Simulation summary

Within rev-vdW-DF2, MoHF4* + H* → MoF4* + H2* on Mo(110) (remark: this method puts whole depositions too far uphill) is found to have a reaction energy relative to isolated adsorbed species, without coadsorbate interactions of 0.46 eV.
Within rev-vdW-DF2//r2SCAN+rVV10, the reaction O-H* + Hf(OiPr)4 → O-Hf(OiPr)3* + iPrOH (Hf(OiPr)4 = tetraisopropoxohafnium) on amorphous TiO2 film surface with an areal OH density of 4.1/nm² (1.46 nm² of surface per supercell) (remark: not checked against measurements; includes a surface proton's move; one patch of a glass that a learned potential made; the path is probably at a poor site) is found to have a ΔE, separated reactants → adsorbed products of -2.04 eV, a reaction energy from the separated reactants to the separated products of -1.09 eV, an annealed-surface reaction energy, separated reactants to separated products of -1.61 eV and a product desorption energy of 0.95 eV.
Within r2SCAN+rVV10//rev-vdW-DF2, RuO3(OH)* + H* → RuO3* + H2O* on Ru(0001) (remark: this method puts whole depositions too far uphill) is found to have a reaction energy relative to isolated adsorbed species, without coadsorbate interactions of 0.25 eV.
the reaction W((CH3)3CN)* → W(CH3C(CH2)(CH3)N)* + H* on W(110) was studied in optB88-vdW//rev-vdW-DF2 (remark: this method puts whole depositions too far uphill; a bond is so stretched that an adsorbate may be little more than its pieces; a ligand is bound by another atom than usual), where its reaction energy relative to isolated adsorbed species, without coadsorbate interactions equals -0.15 eV.
The reaction Si-H + HF → Si-F + H2 of one molecule with one Si-H bond in hydrogenated amorphous silicon nitride (SiN:H) with 20% H (modelled as Si44N62H26) (at one 1.49 Å bond picked for a low product, with the attacked Si bonded to 1 H and 3 N, and the leaving H to 1 Si) was studied in PBE0-D3(BJ) on r2SCAN+rVV10 geometries (remark: the same calculation in r2SCAN+rVV10 missed its lab check on reaction energies; the glass is a bond-switching model), where its reaction energy (relative to the gas-phase molecule and pristine glass, by-product in the gas phase, negative if exothermic) equals -1.48 eV.
The etch step (*Cl)2(*OH)3InCl → the surface without it + InCl3(g) (InCl3 leaving; once the site has reacted with 3 HCl) on amorphous InGaZnO4 at zero adsorbate coverage (periodic surface cell, 1.16 nm² in area) was studied in RPBE//r2SCAN+rVV10 (remark: not checked against measurements; one patch of a glass that a learned potential made), where its E_rxn to the isolated products equals 0.45 eV.
the surface reaction Me-amd(ads) + H2O(ads) → HMe-amd(ads) + OH(ads) on Rh(111) (HMe-amd: N,N'-dimethylacetamidine, Me-amd: N,N'-dimethylacetamidinate) was studied in r2SCAN+rVV10//rev-vdW-DF2 (remark: not checked against measurements; the slab's lower magnetic state isn't used), where its reaction energy relative to isolated adsorbed species, without coadsorbate interactions equals -0.10 eV.
CH3N(C)CH2* dissociation into CH3NC* and CH2* on Ir(111) was studied in rev-vdW-DF2 (remark: not checked against measurements), where its reaction energy relative to isolated adsorbed species, without coadsorbate interactions equals 0.14 eV.
Within RPBE//r2SCAN+rVV10, the reaction H* + H* → H2(g) (recombinative desorption) at an adatom and the nearest rest atom (Si-H and Si-H) on otherwise clean 2×2 adatom reconstruction of Si(111) (slab model with a 1.54 nm² lateral cell) (remark: not checked against measurements) is found to have an energy of reaction to the separated products of 1.38 eV, an energy change of reaction up to the adsorbed products of 1.38 eV and an E_des of the gaseous product of 0.00 eV.
Within RPBE//rev-vdW-DF2, dissociation of adsorbed SiFI2 into SiFI* and I* on Si-terminated t-MoSi2(112) (tetragonal) (remark: not checked against measurements) is found to have a reaction energy relative to isolated adsorbed species, without coadsorbate interactions of -0.44 eV.
cleavage of hydrogen from surface-bound HCO, with CO and H both staying adsorbed, on C54-TiSi2(111) terminated by silicon was studied in r2SCAN+rVV10//rev-vdW-DF2 (remark: not checked against measurements), where its reaction energy relative to isolated adsorbed species, without coadsorbate interactions equals -0.13 eV.
The reaction SiH2I2 → SiH2I* + I* at a full inhibitor layer of butanethiol (bound by BuSH → C4H9S* + ½ H2; 6.1 per nm²) on bare Cu(111) (1.48 nm² cell) was studied in r2SCAN+rVV10 (remark: not checked against measurements; other bonds change too; the inhibitors move aside, over an unknown barrier), where its ΔE, separated reactants → adsorbed products equals 1.69 eV.
The reaction [C4H9S]* + MoCl5 → Cl* + [C4H9S]MoCl4 at a full inhibitor layer of butanethiol (bound by BuSH + OH* → C4H9S* + H2O; 5.6 per nm²) on Cu2O(100) with 5.6 bridging OH per nm² (a model of copper's native oxide) (1.43 nm² cell) was studied in HSE06-D3(BJ)//r2SCAN+rVV10 (remark: not checked against measurements; a surface atom is drawn up, over an unknown barrier; its electronic state is in doubt; other bonds change too), where its ΔE, separated reactants → adsorbed products equals 0.70 eV.
The reaction N-H* + N-SiH3* → (N)2SiH2* + H2 (later ligand exchange; following N-H* + SiH3(NiPr2) → N-SiH3* + HNiPr2; the grafted Si is bonded to one NH of the surface) on β-Si3N4(0001) with 6.0 NH2 and 6.0 NH per nm² (1.50 nm² cell) was studied in ωB97M-V//r2SCAN+rVV10 (remark: not checked against measurements), where its energy of reaction to the separated products equals 0.02 eV, its energy change of reaction up to the adsorbed products equals -0.06 eV and its E_des of the gaseous product equals 0.08 eV.
the dissociation step OH(a) → H(a) + O(a) on TiAl(110) (γ phase, Al termination) was studied in optB88-vdW//rev-vdW-DF2 (remark: not checked against measurements), where its reaction energy relative to isolated adsorbed species, without coadsorbate interactions equals -1.43 eV.
The ligand transfer O* + Hhfac → O-H* + hfac*, which hands hfac to a top Si atom (originally bonded to 4 O) on amorphous SiO2 with a free OH coverage of 1.4 per nm² (periodic surface cell, 1.45 nm² in area) was studied in r2SCAN+rVV10 (remark: not checked against measurements; one patch of a glass that a learned potential made; other bonds change too; the site is in a strained three-membered ring; the surface is metastable, as it has a lower form), where its product energy with respect to the separated reactants equals -1.45 eV.